Simulation summary

HSE06+D3 run on HfSe₃ (space group #11), ultrathin sheet, 2 layers finished: mean nearest-neighbour (NN) spacing = 2.519 Å, distance between the outermost atomic planes = 15.68 Å, average interlayer spacing = 9.540 Å
GGA-PBEsol run on Fe₃AlGe, (101̄1) surface slab, about 8 Å thick (on the ordered crystal's own axes), with Ga for the outermost Al finished: mean nearest-neighbour (NN) spacing = 2.397 Å, distance between the outermost atomic planes = 7.513 Å, substituent–host NN distance in the slab = 2.468 Å